Calculated properties

| Compound | Case | Theory | Remark | Result |
|---|---|---|---|---|
| molecular O2 trapped interstitially in an amorphous In/Ga/Zn oxide, In:Ga:Zn = 4:1:1 | located by a void, where at net charge 0 it sits as triplet molecular O2, one end forming a 2.49 Å In–O bond and the other O free of metal bonds | hybrid DFT (HSE06) | a learned potential made the glass; not checked against measurements, and a related check on crystals missed; one site in one model; includes a lasting rearrangement of the glass | effective correlation energy U 0.04 eV |
| SiO2/Si(110) | Si dangling bond (backed by three Si, a centre of the Pb family) near the interface, in the silicon, 1.0 Å away from interface 1 | TASK | one site in one model; the same calculation in HSE06 failed its lab check | effective correlation energy U (charge 0) 0.89 eV |
| N on O's site in amorphous Ga-Zn oxide (Ga:Zn = 5:1) | at an O site originally bonded to Ga at 1.83 Å, Ga at 1.86 Å, Ga at 1.93 Å | DD-PBE0 | a learned potential made the glass; not checked against measurements, and a related check on crystals missed; a single hole may be bound too weakly; one site in one model; includes a lasting rearrangement of the glass | effective correlation energy U 0.45 eV |
| nitrogen incorporated in place of oxygen in the amorphous InGaZnO4 network | at the oxygen site bound to gallium at 1.84 and 1.88 Å and to zinc at 2.03 Å before defect formation | DFT (r2SCAN) | a learned potential made the glass; not checked against measurements, and a related check on crystals missed; a single hole may be bound too weakly; one site in one model | effective correlation energy U 0.18 eV |